Calculated properties

Sc4IrPd3 (P4/mmm), Ag substituting for Pd (14-fold site), 1 in 12 by GGA-PBEsol => average DOS within approximately ±0.4 eV of the Fermi level 0.688 states/eV per atom
tetragonal UAsS (I4/mmm, tetragonal), V_As⁰ defect, 30-atom host supercell by GGA-PBEsol => average DOS within approximately ±0.4 eV of the Fermi level 1.697 states/eV per atom, spin polarization P close to the Fermi level 65.97 %, maximum site-projected spin moment 1.777 μ_B
rhombohedral Fe2Ir3 (R-3m, rhombohedral) by r²SCAN => atomic volume 13.5 Å^3/atom
tetragonal LaYIr2P2O2 (P4mm, tetragonal) by GGA-PBEsol => average DOS within approximately ±0.4 eV of the Fermi level 0.327 states/eV per atom